Calculated properties

We ran r2SCAN on HSE06 geometries on C on B's site in h-BN (space group P63/mmc) (at the measured lattice, charge 0, spin 1/2, about C3v symmetry, nucleus: B with 3 N at 1.44 to 1.45 Å, 3.54 Å from the atom with the most spin, mean of 3 alike) and found that its quadrupole coupling eQVzz/h of ¹¹B is 3.74 MHz and its net spin on the atom (in its Voronoi cell) is 0.001 electrons.